(001) monoclinic La11Y5O24 surface (C2), LaO2 termination above La2O, from the bulk band edges by HSE -> ionization energy 4.76 eV
(110) monoclinic Cu2MgSiTeSe3 surface (Cm), half a plane of Mg termination above Te, from the bulk band edges by HSE -> ionization energy 5.71 eV